Computed values

According to N12, Al₂In₂Sc₄ON₇ [R3m] (two widely spaced dopants) (remark: doubtful: it includes the strain energy of another functional's geometry) has a defect–defect interaction energy (negative if attractive) of 0.476 eV. At the HSE06+D3(BJ) level, Mo₉Nb₃S₆As₂Se₁₆ [Cm] (two widely spaced dopants) (remark: doubtful: it includes the strain energy of another functional's geometry) shows a defect–defect interaction energy (negative if attractive) of -0.044 eV. At the TM level, Ge3Ga2Si31 [Cm] (close pair) (remark: doubtful: it includes the strain energy of another functional's geometry) shows a defect–defect interaction energy (negative if attractive) of 0.073 eV. According to HSE06, Mg2Nb16C9 [Cm] (far pair) (remark: doubtful: it includes the strain energy of another functional's geometry) has a defect–defect interaction energy (negative if attractive) of -0.203 eV. At the HSE06 level, Os₃Ag₃K₃I₂Cl₁₆ [P1] (two widely spaced dopants) (remark: doubtful: it includes the strain energy of another functional's geometry) shows a defect–defect interaction energy (negative if attractive) of -0.008 eV. According to r2SCANh, Zn6AgTi7O21 [P1] (close pair) (remark: doubtful: it includes the strain energy of another functional's geometry) has a defect–defect interaction energy (negative if attractive) of -0.540 eV. According to PET-MAD-S 1.6 (machine-learned potential), Sc4B7C [Pmm2] (middle pair) has a defect–defect interaction energy (negative if attractive) of 0.292 eV. According to PBEsol, Zn13Fe2S6Se9 [P1] (close pair) (remark: doubtful: the reference from which the result counts may be unsound) has a defect–defect interaction energy (negative if attractive) of -0.095 eV. At the SevenNet-l3i5 (machine-learned potential) level, ZnCo5Al3Si6 [C2/m] (middle pair) shows a defect–defect interaction energy (negative if attractive) of -0.540 eV. At the r2SCAN+D3(BJ) level, Hg2B23P10As10Sb5 [P1] (close pair) shows a defect–defect interaction energy (negative if attractive) of -1.931 eV. At the MS-B86bl level, Nb2Si25C27 [Imm2] (close pair) (remark: doubtful: it includes the strain energy of another functional's geometry) shows a defect–defect interaction energy (negative if attractive) of -0.591 eV. According to B1WC, Ga9TeSe5S3 [P3] (far pair) (remark: doubtful: it includes the strain energy of another functional's geometry) has a defect–defect interaction energy (negative if attractive) of -0.024 eV. According to SevenNet-0 (machine-learned potential), Co₇FeTi₈ [Fd3̄m] (two widely spaced dopants) has a defect–defect interaction energy (negative if attractive) of 0.139 eV. At the PET-MAD-S 1.6 (machine-learned potential) level, Mo₂TiWSe₇S [P1] (dopants close together) (remark: doubtful: it includes the strain energy of another functional's geometry) shows a defect–defect interaction energy (negative if attractive) of 0.017 eV. According to r2SCAN, PbCu₆Pt₂Sr₄As₇ [C2] (dopants close together) (remark: doubtful: the cells may differ in a second way, such as a distortion that only some of them made, so their differences needn't come from the stated change) has a defect–defect interaction energy (negative if attractive) of -0.107 eV. According to r2SCAN+rVV10+SOC, Ga5SnP2As2Sb2 [P1] (close pair) (remark: doubtful: it includes the strain energy of another functional's geometry) has a defect–defect interaction energy (negative if attractive) of -0.262 eV. According to PBEsol, Sn₂Mg₂₅Te₂₇ [R3m] (two widely spaced dopants) has a defect–defect interaction energy (negative if attractive) of -0.045 eV. According to optB88-vdW, Ag₄Pt₇IrZr₄ [Immm] (middle pair) (remark: doubtful: it includes the strain energy of another functional's geometry) has a defect–defect interaction energy (negative if attractive) of -0.003 eV. According to HSE06, La4Ni3CO7 [Cmme] (close pair) (remark: doubtful: it includes the strain energy of another functional's geometry) has a defect–defect interaction energy (negative if attractive) of -0.101 eV. At the HSE06 level, Be₈PO₇ [Cc] (middle pair) (remark: doubtful: the cell, or its vacuum, may be too small for this result) shows a defect–defect interaction energy (negative if attractive) of -1.367 eV. According to r2SCAN, Na2ZrGe2SO6 [P1] (far pair) (remark: doubtful: the reference from which the result counts may be unsound) has a defect–defect interaction energy (negative if attractive) of 0.558 eV. At the HISS level, Mn8Al7As [Cmmm] (middle pair) (remark: doubtful: it includes the strain energy of another functional's geometry) shows a defect–defect interaction energy (negative if attractive) of 0.031 eV. According to N12, Al₇Ag₃Y₃Ge [P1] (two widely spaced dopants) (remark: doubtful: it includes the strain energy of another functional's geometry) has a defect–defect interaction energy (negative if attractive) of 0.019 eV. At the HSE06 level, Ir4SeO7 [P1] (middle pair) (remark: doubtful: it includes the strain energy of another functional's geometry) shows a defect–defect interaction energy (negative if attractive) of -0.743 eV.